Crystal & Space group & System & Theory & Remark & Largest lasting moment of a d shell in the paramagnet [μB] & Largest instantaneous moment of a d shell [μB] \\
\hline
CrCo5As & P4/mmm & neutral Co-on-Cr antisite, 28-atom cell & PBEsol+DMFT & - & 0.960 & 2.130 \\
SnCrO$_2$ & P6$_3$/mmc, #194 & Pb$_{Sn}$, 1 in every 8 substituted & PBEsol+DMFT & - & 2.940 & 3.077 \\
VPt4S3Se7 & Cm & Bi substituting for Pt (site 4 of 4), 12.5% Bi & PBEsol+DMFT & doubtful: the cells may differ in a second way, such as a distortion that only some of them made, so their differences needn't come from the stated change & 1.689 & 2.272 \\
FeCa$_2$O$_3$Br & P4/nmm, #129 & - & PBEsol+DMFT & not the ground state & 4.612 & 4.647 \\